Calculated properties

P impurity at the bcc Mo Σ7 (321)[-111] symmetric tilt GB, one Mo atom replaced by solute per 0.93 nm² of GB, 1.8 Å from the boundary plane by r2SCAN meta-GGA (remark: this method missed its lab check) -> segregation energy ΔE_seg from a bulk Mo substitutional site (negative if bound) -1.55 eV